{"formula": "beta-AuTi3 (110) surface", "sg": "Pm-3n, No. 223", "xc": "DFT (r2SCAN)", "surface energy per unit area [J/m2]": 2.3}
{"formula": "ordered Cd0.5Zn0.5Te", "sg": "P-4m2, No. 115", "xc": "r2SCAN+rVV10", "mean atomic volume [Å^3/atom]": 31}
{"formula": "Ga16Os7Zr6", "sg": "Fm-3m, No. 225", "xc": "DFT (r2SCAN)", "mean atomic volume [Å^3/atom]": 16}
{"formula": "RuCoSrO5 (010) surface", "sg": "P2_1/c, No. 14", "xc": "DFT (r2SCAN)", "ionization potential (IP) [eV]": 4.7}
{"formula": "CrTiC2", "sg": "R-3m, No. 166", "xc": "DFT (PBEsol)", "ρ_calc [g/cm3]": 5.76, "energy relative to competing phases [meV per atom]": 112, "Fermi-level density of states [per eV per atom]": 0.45}
{"formula": "rhombohedral perovskite CeBaO3", "xc": "hybrid DFT (HSE06)", "calculated bandgap energy [eV]": 4.1, "experiment": "CeBaO3 (perovskite, Pnma): band gap 3.2 eV"}
{"formula": "AlZn2Ta", "sg": "P4/mmm, No. 123", "xc": "DFT (r2SCAN)", "magnetization M [Bohr magnetons per atom]": 0.0}
{"formula": "FeMnB2", "sg": "Amm2, No. 38", "xc": "DFT (r2SCAN)", "ρ_calc [g/cm3]": 6.62, "energy relative to competing phases [meV per atom]": -13, "E_coh [eV per atom]": 5.46, "Fermi-level density of states [per eV per atom]": 0.35}
{"formula": "CoV8 (001) surface", "sg": "I4/mmm, No. 139", "xc": "DFT (r2SCAN)", "surface energy per unit area [J/m2]": 2.7}
{"formula": "ZrBaN2", "sg": "P4/nmm, No. 129", "xc": "AFQMC on the volume (with the RPA's size correction)", "B_0 (AFQMC) [GPa]": 104.1, "AFQMC equilibrium volume [Å^3/atom]": 18.17, "auxiliary-field quantum Monte Carlo correction to the volume [%]": -0.5}
{"formula": "Hg2GeSiAs4", "sg": "I-4, No. 82", "xc": "HSEsol", "magnetization M [Bohr magnetons per atom]": 0.0}
{"formula": "FeAgF5", "sg": "C2/c, No. 15", "xc": "DFT (r2SCAN)", "ρ_calc [g/cm3]": 4.31, "energy relative to competing phases [meV per atom]": 9, "E_coh [eV per atom]": 3.76}
{"formula": "V3ZrO9", "sg": "Cc, No. 9", "xc": "r2SCAN+U", "stabilisation energy of spiral magnetic order with respect to the lowest-energy collinear order [meV per magnetic atom]": 0.0, "angular deviation δθ from collinearity for the nearest twisted spin pair in the magnetic spiral [deg]": 0.00, "spin-spiral rotation angle per unit length [° per nm]": 0}
{"formula": "Ruddlesden-Popper Mn2Sr3O7", "xc": "PBEsol+DMFT at 600 K", "proportion of states on the magnetic ions at the poorer edge of the DMFT band gap, defined as 0 if the gap is absent or set by a broad band [%]": 59, "average long-lived magnetic moment of the Mn atoms from DMFT [μ_B]": 2.93}
{"formula": "BaNi2Zn9", "sg": "I41/amd", "case": "(211) surface, no spin", "xc": "DFT (r2SCAN)", "surface energy per unit area [J/m2]": 1.1}
{"formula": "L10 InMg", "xc": "DFT (r2SCAN)", "magnetization M [Bohr magnetons per atom]": 0.0}